| compound | symmetry | functional | volume [A^3/atom] |
|---|---|---|---|
| Ni3AgCuIn3 | Pmm2 | r2SCAN | 16 |